Na4B2O5 (space group C2/c) / hybrid DFT (HSE06) / calculated band gap 5.67 eV
Rh2O3(II)-type ferric oxide / DFT (r2SCAN) / mass per unit volume 5.47 g/cc / formation energy ΔEcp relative to the most competing phases 66 meV per atom / cohesive energy (E_coh) 5.19 eV atom⁻¹ [experimental value: Fe2O3 (R-3c): density 5.3 g/cm³ (native mineral), cohesive energy 2404.3 kJ/mol, or 4.9838 eV per atom (standard enthalpy of atomisation at 298 K)]
SrLa2MnAl2O9 (space group P4/nmm) / hybrid DFT (HSE06) / calculated minimum direct band gap 3.64 eV / mass per unit volume 6.32 g/cc / formation energy ΔEcp relative to the most competing phases 0 meV per atom
Pd2S (space group P-4m2), no spin / r²SCAN+rVV10 / mean atomic volume 16.6 Å³/atom
Ti3B2 (space group Cmmm) / DFT (r2SCAN) / largest site-resolved magnetic moment 1.00 μB / net magnetization 0.00 T / absolute value of the spin polarization at EF 0.00 % / energy by which FM order is favored over the best competing order -8 meV per magnetic atom
BaPdSc2O6 (space group P-1) / DFT (r2SCAN) / mean atomic volume 13.6 Å³/atom
SiB2O5 (space group R32) / hybrid DFT (HSE06) / calculated minimum direct band gap 7.78 eV
SrY2NiO5 (space group P21/c) / r²SCAN+U / mass per unit volume 5.65 g/cc / formation energy ΔEcp relative to the most competing phases 34 meV per atom